Simulation summary

Task: estimate the r²SCAN result for SrAgPdF6 (P-31c) (remark: has imaginary modes).
Answer: minimum phonon frequency (negative if imaginary) -268 cm-1

Q: What does r²SCAN give for SrAg2F4 (C2/m) (remark: has imaginary modes)?
A: The minimum phonon frequency (negative if imaginary) is -23 cm-1, the largest phonon frequency in the Brillouin zone is 391 cm-1 and the highest zone-center longitudinal optical phonon frequency is 391 cm-1.

Q: What does r²SCAN give for La3SiO2N3 (Fmm2) (remark: has imaginary modes)?
A: The minimum phonon frequency (negative if imaginary) is -92 cm-1, the largest phonon frequency in the Brillouin zone is 915 cm-1 and the highest zone-center longitudinal optical phonon frequency is 912 cm-1.

Q: What does r2SCAN+U give for BaCrF5 (C2/c) (remark: has imaginary modes)?
A: The minimum phonon frequency (negative if imaginary) is -17 cm-1, the largest phonon frequency in the Brillouin zone is 669 cm-1 and the highest zone-center longitudinal optical phonon frequency is 669 cm-1.

Task: estimate the r²SCAN result for BaHfV2O8 (P-3m1) (remark: has imaginary modes).
Answer: minimum phonon frequency (negative if imaginary) -39 cm-1 and largest phonon frequency in the Brillouin zone 1015 cm-1

Task: estimate the r²SCAN result for CaMgSi2O6 (C2/c) (remark: has imaginary modes).
Answer: minimum phonon frequency (negative if imaginary) -46 cm-1, largest phonon frequency in the Brillouin zone 1120 cm-1 and highest zone-center longitudinal optical phonon frequency 1120 cm-1

Q: What does r²SCAN give for LiRhTiO4 (Imma) (remark: has imaginary modes)?
A: The minimum phonon frequency (negative if imaginary) is -129 cm-1, the largest phonon frequency in the Brillouin zone is 683 cm-1 and the highest zone-center longitudinal optical phonon frequency is 683 cm-1.

Task: estimate the r²SCAN result for D03 Fe3Ga (Fm-3m) (remark: has imaginary modes).
Answer: minimum phonon frequency (negative if imaginary) -50 cm-1 and largest phonon frequency in the Brillouin zone 293 cm-1

Task: estimate the r²SCAN result for Gd4TiO4Se4 (C2/m) (remark: has imaginary modes).
Answer: minimum phonon frequency (negative if imaginary) -111 cm-1 and largest phonon frequency in the Brillouin zone 630 cm-1

Q: What does r²SCAN give for RhGa3 (P42/mnm) (remark: has imaginary modes)?
A: The minimum phonon frequency (negative if imaginary) is -31 cm-1 and the largest phonon frequency in the Brillouin zone is 308 cm-1.

Q: What does r2SCAN+U give for β-CoO2H (remark: has imaginary modes)?
A: The minimum phonon frequency (negative if imaginary) is -859 cm-1, the largest phonon frequency in the Brillouin zone is 1856 cm-1 and the highest zone-center longitudinal optical phonon frequency is 1856 cm-1.

Task: estimate the r2SCAN+U result for CuNiF4 (Cmmm) (remark: has imaginary modes).
Answer: minimum phonon frequency (negative if imaginary) -168 cm-1, largest phonon frequency in the Brillouin zone 577 cm-1 and highest zone-center longitudinal optical phonon frequency 577 cm-1

Q: What does r2SCAN+U give for TiF3 (C2/c) (remark: has imaginary modes)?
A: The minimum phonon frequency (negative if imaginary) is -86 cm-1, the largest phonon frequency in the Brillouin zone is 696 cm-1 and the highest zone-center longitudinal optical phonon frequency is 696 cm-1.

Task: estimate the r²SCAN result for chlorapatite (Ca5(PO4)3Cl) (P63/m) (remark: has imaginary modes).
Answer: minimum phonon frequency (negative if imaginary) -17 cm-1 and largest phonon frequency in the Brillouin zone 1149 cm-1

Task: estimate the r²SCAN result for ScVO4 (C2/m) (remark: has imaginary modes).
Answer: minimum phonon frequency (negative if imaginary) -201 cm-1, largest phonon frequency in the Brillouin zone 1045 cm-1 and highest zone-center longitudinal optical phonon frequency 1045 cm-1

Task: estimate the r2SCAN+U result for ZnCoF5 (C2/c) (remark: has imaginary modes).
Answer: minimum phonon frequency (negative if imaginary) -45 cm-1, largest phonon frequency in the Brillouin zone 679 cm-1 and highest zone-center longitudinal optical phonon frequency 679 cm-1